r²SCAN+rVV10 gives Fr4O5At [I4] a m_h (∥ ab) of 12 m0 and a hole mass parallel to the c-axis of 21 m0.

DFT-r2SCAN gives CuSnAsS4 [Imma] a hole mass along the a-axis of 0.56 m0, a hole effective mass along b of 0.85 m0 and a hole mass parallel to the c-axis of 2.5 m0.

DFT-r2SCAN gives Cs2RbRh3F12 [R-3m] a m_h (∥ ab) of 7.5 m0 and a hole mass parallel to the c-axis of 40 m0.

r²SCAN+rVV10 gives C8H6ClI [P1] a m*_h (∥ [111]) of 1.5 m0, a m_h at 18° to [100] of 8.7 m0 and a hole effective mass at 23° from the b axis of 15 m0.

DFT-r2SCAN predicts that Na2NpTaN4 [P2/m] has a hole effective mass along b of 1.2 m0 and a hole mass parallel to the c-axis of 6.9 m0.

r²SCAN+rVV10 predicts that CsSiTe3 [Cc] has a m_h at 18° to [100] of 1.1 m0, a m_h* (18° from c*) of 1.5 m0 and a hole effective mass along b of 2.4 m0.

r²SCAN+rVV10 predicts that C7H4F2O2 [P21/c] has a hole mass along the a-axis of 1.8 m0 and a hole mass parallel to the c-axis of 38 m0.

r²SCAN+rVV10 gives IrI3 [C2/m] a hole mass along the a-axis of 1.1 m0, a hole effective mass along b of 1.6 m0 and an effective hole mass along the ab-plane normal of 2.1 m0.